V5Ga3 (I-4m2) by r²SCAN → volume 13.6 Å³/atom